Calculated properties

Crystal  Space group  Case  Functional  Result
ordered GeTe0.5Se0.5  Pm  -  r2SCAN+rVV10  G-modulus 25 GPa; modulus of elasticity 61 GPa
InGeTe3  R-3  -  DFT (PBEsol)  computed direct band gap 0.54 eV; computed band gap including spin-orbit coupling 0.26 eV
Ru2ZrSc  Fm-3m  gap: HSE06, wavelength: 365, period: 100, width: 30, height: 200  Meep, on r2SCAN  transmission of the wire grid at 365 nm 51 %
Y4Bi3Te  R-3m  -  r2SCAN meta-GGA  hyperbolic window width ΔE 0.00 eV; chroma C* 1; lightness L* 69; a* (redness/greenness) -1; CIE 1976 colour parameter b* 1; smallest principal plasma frequency ħω_p 2.69 eV
Ni4HfAs2  P4_2/mnm  -  r2SCAN meta-GGA  volume per atom 13 Å3/atom
chalcopyrite CuBSe2  I-42d  -  AMSET without the carriers' screening of phonons (r2SCAN's bands fitted to HSE06's, with spin-orbit coupling)  fraction of electron scattering due to polar phonons in the pure crystal at 600 K 91 %; AMSET n-type PF_best/PF_worst at 600 K and the optimal doping for the best axis 1.3; n-type PF_max at 600 K (AMSET, best axis) 49.5 μW/(cm K²); n-type electrical conductivity from AMSET at a carrier density of 10¹⁹ cm⁻³ and T = 600 K 150 S/cm; electron mobility at n = 10¹⁹ cm⁻³ and 600 K (AMSET) 93 cm2/V·s
InGeSe3  P-31m  -  r2SCAN meta-GGA  volume per atom 27 Å3/atom
orthorhombic TiNiSi  Pnma  -  Meep, on r2SCAN  extinction ratio of the wire grid at 248 nm 34.3 dB; transmission of the wire grid at 248 nm 44 %
MoWZr  Imma  (1 1 2) facet  r2SCAN meta-GGA  surface energy σ 3.0 J m⁻²
CdMg2TeSe2  Cmc2_1  -  r2SCAN+rVV10  net magnetization 0.0 μB/atom
AlCu3  Pmmn  -  r2SCAN meta-GGA  current spin polarization P (majority minus minority) 0.00 %; minimum plasma energy ħω_p over all directions 7.36 eV; ħω_p (largest principal component) 8.94 eV; ρλ product 7.9 10⁻¹⁶ Ω m²; ρ × λ (best axis) 6.8 10⁻¹⁶ Ω m²; ρλ along the worst axis 9.2 10⁻¹⁶ Ω m²
PbBe2GeAs4  I-4  -  r2SCAN meta-GGA  G-modulus 47 GPa; modulus of elasticity 114 GPa